a shorted capacitor of tetragonal (P4mm) PbTiO3 (001) between RuO2-ended SrRuO3(001) electrodes (17 cation planes thick, ending in PbO, cubic perovskite SrRuO3 strained to fit the film, abrupt single-domain model, with Ba in place of all the outermost cations at its top interface, polarized away from the top interface, at the interface that the polarization points away from) was studied in r2SCAN+rVV10 (remark: not checked against measurements), where its areal density of contacts from the film's O to the electrode's Ru equals 6.6 per nm², its shortest length of contacts from the film's O to the electrode's Ru equals 1.94 Å, its mean length of contacts from the film's O to the electrode's Ru equals 1.94 Å, its areal density of contacts from the film's Ba to the electrode's O equals 26.6 per nm², its shortest length of contacts from the film's Ba to the electrode's O equals 3.00 Å and its mean length of contacts from the film's Ba to the electrode's O equals 3.00 Å.
the short-circuited Ru(0001)/Pca2_1-Hf₀.₅Zr₀.₅O₂(111)/Ru(0001) heterostructure (6 cation planes thick, ordered alloy, hcp Ru strained to fit the film, abrupt single-domain model, polarization counted from cubic fluorite, with 1/2 O removed for each outermost cation at its top interface, polarized away from the top interface, at the interface that the polarization points toward) was studied in r2SCAN+rVV10 (remark: not checked against measurements), where its areal density of contacts from the film's O to the electrode's Ru equals 6.6 per nm², its shortest length of contacts from the film's O to the electrode's Ru equals 2.04 Å, its mean length of contacts from the film's O to the electrode's Ru equals 2.09 Å, its areal density of contacts from the film's Zr to the electrode's Ru equals 17.7 per nm², its shortest length of contacts from the film's Zr to the electrode's Ru equals 2.95 Å and its mean length of contacts from the film's Zr to the electrode's Ru equals 3.39 Å.
tetragonal (P4mm) BaTiO₃(001) sandwiched between RuO₂-terminated SrRuO₃(001) electrodes under short-circuit conditions (17 cation planes thick, ending in BaO, cubic perovskite SrRuO3 strained to fit the film, abrupt single-domain model, with Sr in place of all the outermost cations at its top interface, polarized toward the top interface, at the interface that the polarization points away from) was studied in r2SCAN+rVV10 (remark: not checked against measurements), where its areal density of contacts from the film's O to the electrode's Ru equals 6.4 per nm², its shortest length of contacts from the film's O to the electrode's Ru equals 1.97 Å, its mean length of contacts from the film's O to the electrode's Ru equals 1.97 Å, its areal density of contacts from the film's Ba to the electrode's O equals 25.4 per nm², its shortest length of contacts from the film's Ba to the electrode's O equals 2.88 Å and its mean length of contacts from the film's Ba to the electrode's O equals 2.88 Å.